DFT results

Compound & Symmetry & Theory & Remark & Result \\
\hline
ZnIr & R$\bar{3}$m & DFT (r2SCAN) & - & crystal density 15.28 g/cm3; atomization energy per atom 4.38 eV per atom; DOS(E$_{F}$) 0.72 per eV per atom \\
In$_{2}$Ba$_{3}$O$_{6}$ & I4/mmm & DFT (r2SCAN) & - & crystal density 6.41 g/cm3; energy relative to competing phases -16 meV per atom; atomization energy per atom 4.95 eV per atom \\
MgY$_{3}$H$_{5}$ & P4/nmm & DFT (PBE) & - & net magnetic moment μ 0.0 μB/atom \\
MgCoNi & P3m1 & DFT (r2SCAN) & - & maximum on-site magnetic moment 1.86 Bohr magnetons; magnetization 0.59 T; Fermi-level spin polarization magnitude 52 %; energetic preference for ferromagnetism over the lowest-lying alternative ordering 12 meV per magnetic atom \\
SrLaO2Cl & Cmcm & r²SCAN+D3 & - & crystal density 4.58 g/cm3 \\
Heusler Ru2MnGa & Fm-3m & DFT (r2SCAN) & - & maximum on-site magnetic moment 3.02 Bohr magnetons; magnetization 0.00 T; Fermi-level spin polarization magnitude 0.0 %; energetic preference for ferromagnetism over the lowest-lying alternative ordering -46 meV per magnetic atom \\
Fe$_{2}$CsF$_{7}$ & P4/mbm & r²SCAN+U & - & crystal density 4.03 g/cm3 \\
VIBr & Imma & r²SCAN+U & - & ΔE$_{f}$ -1.0 eV per atom \\
Ga$_{2}$Pt$_{2}$Cs & I4/mmm & DFT (r2SCAN) & - & ΔE$_{f}$ -0.4 eV per atom \\
VCo$_{2}$O$_{4}$ & I4$_{1}$/amd & r²SCAN+U+rVV10 & the magnetic order is undecided & energetic preference for ferromagnetism over the lowest-lying alternative ordering -26 meV per magnetic atom \\
NiRb$_{2}$P$_{2}$ & I4/m & DFT (r2SCAN) & the magnetic order is undecided & maximum on-site magnetic moment 0.25 Bohr magnetons; magnetization 0.00 T; energetic preference for ferromagnetism over the lowest-lying alternative ordering -1 meV per magnetic atom \\
MnCs$_{2}$O$_{3}$ & Cmcm & r²SCAN+U & - & ΔE$_{f}$ -1.8 eV per atom \\